Simulation summary

Within DFT-LDA, the (010) surface of FeNiB2 (Amm2) (5.6 Å film) is found to have a WF of 5.10 eV.
Within SevenNet-0 (machine-learned potential), a neutral O vacancy (next to 1 Al) in In2GaAlO6 (P-6m2) (30-atom cell, from the pure elements) is found to have a defect formation energy of 4.50 eV.
Within PBE+D3(BJ), the (010) surface of InGa2Sb3 (Imm2) (20.2 Å film) (remark: doubtful: it includes the strain energy of another functional's geometry) is found to have a surface energy of 0.62 J/m².
Within revPBE, the (010) surface of InGa2P3 (Imm2) (17.7 Å film) is found to have an ionization energy of 5.22 eV.
A neutral Al-on-Ga antisite (next to 1 Al and 3 Se) in a sheet of Al5Ga3Te4Se4 (32-atom cell, from the pure elements) was studied in DFT (PBE) (remark: doubtful: it includes the strain energy of another functional's geometry), where its defect formation energy equals -0.15 eV.
The (100) surface of stishovite (SiO2) (P42/mnm) (14.7 Å film) was studied in DFT (PBEsol), where its electron affinity χ equals 3.98 eV. Measurements on SiO2 (phase not stated) find an electron affinity of 0.9 eV.
Ge₅SSe₂Te₂(010) surface (Cm, no. 8) (8.0 Å thick film) was studied in DFT-LDA, where its ionization energy equals 4.93 eV.
As₂Ga₂In₃P₃(112̄0) surface (R3m, no. 160) (4.1 Å thick film) was studied in PET-OMat-S (machine-learned potential), where its surface energy equals 0.42 J/m².
Within PBE+D3(BJ), the (001) surface of SnGeSi (C2/m) (16.0 Å film, hydrogen-capped) is found to have an ionization energy of 4.56 eV.
A neutral interstitial Cu atom (Cuᵢ) in rocksalt CaTe (Fm3̄m, no. 225) (periodic cell with 32 atoms) was studied in DFT (PBE) (remark: doubtful), where its cell spin magnetic moment equals 0.476 Bohr magnetons and its maximum spin magnetic moment on a single atom equals 0.016 Bohr magnetons.
Within DFT-LDA, the (100) surface of Ru5Si3 (Pbam) (5.2 Å film) is found to have a WF of 4.67 eV.
Within PET-OMat-S (machine-learned potential), Hf₃N₆TiZr₂ (P2/m, no. 10) is found to have a Hill-averaged shear modulus G_H of 135.3 GPa, a polycrystalline Young's modulus (Hill) of 342.4 GPa, a highest Gamma-point phonon wavenumber of the calculated cell of 560.9 cm-1, a formation energy referenced to the P2/m phases of HfTiN₂ and HfZrN₂ of 14.14 meV per atom, an isotropic Poisson ratio (VRH) of 0.265 and a polycrystalline longitudinal sound velocity of 6.445 km s⁻¹.
trigonal Te(0001) surface (P3₁21, no. 152) (17.9 Å thick film) was studied in DFT (r2SCAN), where its electron affinity χ equals 4.98 eV. When Te (hexagonal, P3121) is measured, the electron affinity is 4.44 eV.
Hg₂S₅Zn₃(112̄0) surface (R3m, no. 160) (7.8 Å thick film) was studied in HSEsol, where its ionization energy equals 6.50 eV.
A neutral Nb interstitial in Nb5Se4 (I4/m) (27-atom cell) was studied in GFN1-xTB (tight binding), where its density of states within about 0.4 eV of the Fermi energy equals 1.624 states/eV per atom.
Within DFT-LDA, B1 SbSc is found to have a density of states within about 0.2 eV of the Fermi energy of 0.184 states/eV per atom and a Fermi-surface average of v_F of 6.955 10⁵ m/s.